Compound	System	Method	Average Ga–N bond length [angstrom]	Shortest intermolecular H···H distance [angstrom]	Shortest intermolecular carbon–hydrogen contact distance [angstrom]	Shortest intermolecular C···C distance [angstrom]	Shortest intermolecular gallium–carbon contact distance [angstrom]
solid-state Ga2(NiPr2)2H4	molecular crystal, C2/c symmetry, primitive-cell Z = 2, hypothetical structure with the Al analogue as template	rev-vdW-DF2	2.040	2.27	2.91	3.52	4.39